DFT results

Formula; Space group; Case; Method; DOS near EF (about ±0.4 eV) [states/eV per atom]
Cu5AlP; P4/mmm; Se substituting for P, 1 in 4; HSE12s; 0.223
ZnCu2Sc3; P-3m1, No. 164; neutral point defect O(i), supercell of 36 atoms; HSE; 0.525